DFT results

reaction Mo(acac)3(g) + 9 H2O(g) → Mo(s) + 15 CO(g) + 39/2 H2(g), acac: acetylacetonate
functional: rev-vdW-DF2
remark: this method missed its lab check, putting depositions too far uphill
ZPE-uncorrected reaction energy (electronic energies only): 25.73 eV
ΔG at 200 °C with each gas at 1 bar: 5.21 eV
ΔG at 300 °C with each gas at 1 bar: 1.89 eV
ΔG at 400 °C with each gas at 1 bar: -1.46 eV

the reaction Rh(CH2CHCHCH2)Cp(g) + 2 HCHO(g) → Rh(s) + 9/2 C2H2(g) + 2 CO(g) + 3 H2(g)
functional: optB88-vdW//rev-vdW-DF2
remark: this method missed its lab check, putting depositions too far uphill
ZPE-uncorrected reaction energy (electronic energies only): 9.77 eV
ΔG at 200 °C with each gas at 1 bar: 4.21 eV
ΔG at 300 °C with each gas at 1 bar: 3.24 eV
ΔG at 400 °C with each gas at 1 bar: 2.26 eV